DFT results

AlTi (P4/mmm), V_Al–S complex by RPBE on rescaled r2SCAN geometries (remark: not checked against measurements; run without spin, though r2SCAN would give the crystal moments) → common logarithm of the vacancy content per matrix atom that puts half of the S in S–vacancy complexes at 100 °C -40.0, common logarithm of the vacancy content per matrix atom that puts half of the S in S–vacancy complexes at 400 °C -23.0, common logarithm of the vacancy content per matrix atom that puts half of the S in S–vacancy complexes at 800 °C -15.1
a-HfO2/ML-WSe2, W atom (bonded to 6 Se at 2.51 to 2.53 Å; 3.2 Å into the monolayer WSe2 from the interface) in a stack by HSE06 ΔSCF on HSE06+D3(BJ) geometries (remark: atoms' shifts narrowly missed their lab check; one small model of the interface) → core-level W 4f binding-energy shift (relative to the mean line inside the monolayer WSe2) -0.01 eV